Calculated properties

compound, case, functional, remark, result
180° domain wall of (010) orientation in Hf0.5Zr0.5O2 in its polar orthorhombic Pca2_1 structure, "with the tetragonal pattern kept and the polar layers shifted by half a cell, cations ordered in planes that alternate along a", r2SCAN+rVV10, not checked against measurements, "DW energy 341.8 mJ/m²; domain-wall migration barrier for a one-step shift of the whole wall, with O staying in its cation tetrahedron 90.6 mJ/m²; critical field for rigid domain-wall motion at 0 K with oxygen remaining in its cation tetrahedron 4.4 MV/cm; cross-wall polarization change (O staying in its cation tetrahedron) 108.0 μC/cm²; expansion normal to the domain wall 8 pm"
the 180° domain wall on (010) in polar orthorhombic (Pca21) ZrO2, "with the tetragonal pattern reversed and the polar layers in register, which is locally Pbca, at -1% biaxial strain across the polar axis", HSE06 on r2SCAN+rVV10 geometries, not checked against measurements, DW energy -25.8 mJ/m²
(100) boundary between ferroelectric domains with polarizations 180° apart in tetragonal Pb0.667Ca0.333TiO3, one randomly disordered 180-site structure, HSE06 on r2SCAN+rVV10 geometries, not checked against measurements; the walls aren't all flat, DW energy 207 mJ/m²
180° polarization domain wall on (10-10) in wurtzite-structure Al0.500Zn0.250Hf0.250N, "IDB* zigzag inversion boundary, a single random decoration of 216 lattice sites", LDA on r2SCAN+rVV10 geometries, not checked against measurements, DW energy 174 mJ/m²; average domain wall migration barrier per unit area for a one-step advance of a flat wall 253 mJ/m²
180° domain wall of (010) orientation in Zr0.929Ce0.071O2 in its polar orthorhombic Pca2_1 structure, "inverted tetragonal order, polar layers lined up across the wall, wall region of Pbca type, single disorder realization, 168 sites", r2SCAN on r2SCAN+rVV10 geometries, not checked against measurements, DW energy -13 mJ/m²
180° domain wall of (010) orientation in Hf0.889Y0.056Nb0.056O2 in its polar orthorhombic Pca2_1 structure, "tetragonal component conserved, polar layers matched across the boundary, one sample of random alloy disorder on 216 sites", PBEsol on r2SCAN+rVV10 geometries, not checked against measurements; a lower form on the path isn't counted, DW energy 330 mJ/m²
180° domain wall of (010) orientation in Hf0.944Y0.028Nb0.028O2 in its polar orthorhombic Pca2_1 structure, "tetragonal component conserved, polar layers matched across the boundary, one sample of random alloy disorder on 216 sites", HSE06 on r2SCAN+rVV10 geometries, not checked against measurements, DW energy 395 mJ/m²